Computed values

DD-PBE0 on HSE06 geometries gives B on C's site next to a vacancy of C in C [Fd-3m] (charge -1, spin 1, about C3v symmetry) (remark: such values missed their lab check; not corrected for spin contamination) a ZFS parameter D (spin-spin only) of 4134 MHz and an unsigned ZFS E value (electron spin dipolar term only) of 0.00 MHz.